compound & symmetry & system & theory & remark & result & expt. \\
\hline
Y4S3O4 & Amm2 & As substituting for O (site 2 of 3), 1 in 12 & CAM-B3LYP & doubtful & computed largest energy gap near the Fermi level 3.551 eV & - \\
AgAuS₂ & P2₁/c, No. 14 & - & r2SCAN meta-GGA & - & ΔE_f -0.14 eV/atom & - \\
ScCo₂ZnGe₂ & P3̄m1, No. 164 & Cd_Zn, 1 in every 6 substituted & DFT-LDA & - & density of electronic states g(E) within roughly 0.4 eV on either side of the Fermi level 0.684 states/eV per atom & - \\
Pt3In & I4/mmm & (100) surface, 8.1 Å film & DFT-LDA & - & E_surf 2.04 J/m² & - \\
palladium triphosphide (PdP₃) & Im3̄, No. 204 & As_P, 1 in every 24 substituted & r2SCAN meta-GGA & - & substitution energy E_sub 0.26 eV & - \\
beta-zinc diphosphide & - & B_P (site 4 of 4), 1 in every 16 substituted & r2SCAN+D3(BJ) & doubtful: the moment doesn't fit the electron count, so bands are partly filled on this k-mesh & total magnetization of the cell 1.099 μ_B; maximum site-projected spin moment 0.204 μ_B & - \\
Hf₄CN & Cmmm, No. 65 & (010) face, 15.1 Å thick layer & MACE-MPA-0 (machine-learned potential) & - & E_surf 1.96 J/m² & - \\
CsNaHgTe₂ & I4̄m2, No. 119 & - & MGGAC & - & electron effective mass m* 0.22 m_e & - \\
Zn8Se4Te3S & R3m & - & B1WC & - & computed E_g 1.57 eV & - \\
hexagonal C40 titanium disilicide & - & - & r2SCAN meta-GGA & - & ΔE_f -0.51 eV/atom & TiSi2 (orthorhombic, Fddd): formation enthalpy = -42.9 kcal/mol \\
Ga₃Al₂N₂P₃ & I4̄m2, No. 119 & (100) face, 3.6 Å thick layer & HSE06 hybrid DFT & doubtful: the cells may differ in a second way, such as a distortion that only some of them made, so their differences needn't come from the stated change & computed E_g^dir 1.993 eV & - \\
Ir₂AuZn₃ & Cmmm, No. 65 & V_Ir⁰, supercell size: 24 atoms & r2SCAN meta-GGA & doubtful: the result may have an error that comes from the set-up or the analysis & average outward displacement of the defect's nearest neighbors -0.048 angstrom & - \\
Cd4Se3Te & P3m1 & neutral Cd interstitial, 48-atom cell & r2SCAN meta-GGA & - & max. displacement of host atoms 0.171 angstrom & - \\
Nb₅As₄ & I4/m, No. 87 & Ta_Nb (12-fold site), 1 in every 15 substituted & DFT (PBEsol) & - & substitution energy E_sub 0.08 eV & - \\
Y6SbTe3S2 & C2/m & - & PET-MAD-S 1.6 (machine-learned potential) & - & average volume per atom 26.6 Å³/atom & - \\
Sc4Pd3Zn & P4/mmm & neutral Sc vacancy (next to 8 Pd and 6 Sc), 32-atom cell & SG4 & - & density of electronic states g(E) within roughly 0.4 eV on either side of the Fermi level 0.696 states/eV per atom & - \\
UOTe & P4/nmm & neutral U vacancy, 24-atom cell & r2SCAN meta-GGA & doubtful & spin polarization near E_F 73.02 % & - \\
TiIrAl₂ & I4̄m2, No. 119 & - & vdW-DF-cx & - & density of electronic states g(E) within roughly 0.2 eV on either side of the Fermi level 0.462 states/eV per atom; average Fermi velocity 4.402 10⁵ m/s & - \\
ZrAu₃Al₂ & P6₃/mmc, No. 194 & In_Au (11-fold site), 1 in every 18 substituted & r2SCAN meta-GGA & - & density of electronic states g(E) within roughly 0.4 eV on either side of the Fermi level 0.387 states/eV per atom & - \\
MgPtIn & F4̄3m, No. 216 & (110) face, 8.9 Å thick layer & DFT (PBEsol) & - & E_vac − E_F 4.10 eV & - \\
BaPt2Ga2 & I4/mmm & neutral Ba interstitial, 25-atom cell, from the pure elements & DFT (PBEsol) & doubtful: the cell, or its vacuum, may be too small for this result & ΔE_f 2.05 eV & - \\
Sr₂SnO₂S₂ & C2/m, No. 12 & Br_S, 1 in every 8 substituted & DFT-LDA & doubtful: it includes the strain energy of another functional's geometry & substitution energy E_sub 0.50 eV & - \\
β-tellurium(I) iodide & - & two-dimensional crystal, 1 layer thick & HISS & - & computed E_g 2.01 eV & bulk TeI (β, C2/m): band gap = 0.78 eV (single crystal, thermal gap from conductivity, electrical conductivity vs temperature) \\
Sc₃TlB & Pm3̄m, No. 221 & V_Sc⁰, supercell size: 35 atoms & r2SCAN meta-GGA & - & density of electronic states g(E) within roughly 0.4 eV on either side of the Fermi level 0.856 states/eV per atom & - \\